Calculated properties

Compound, Space group, System, Theory, Remark, Formation energy with Fermi level in mid gap [eV]
La₃AlO₆, #36, "N_O, 4a site (0, 0.45, 0.69), most favorable growth conditions for the defect", r2SCAN with HSE06 band edges, further charges may be stable, 1.49
double perovskite Ba₂YTaO₆, #225, "W_Ta, in the growth environment that most promotes this defect", r2SCAN with HSE06 band edges, "further charges may be stable; The perfect crystal gains by a distortion that a defect or a carrier set off in another calculation, so it is probably unstable at 0 K, and these numbers are for the undistorted form", -1.17
Sr₄Bi₂O₉, #14, "Pm_Sr, 4e (0.16, 0.0, 0.67), μi from equilibrium with the host's decomposition phases", r2SCAN with HSE06 band edges, further charges may be stable, -0.73
B-Ta2O5, C2/c, "Sb on Ta's site, in the growth that favours it most", r2SCAN with HSE06 band edges, -, -0.02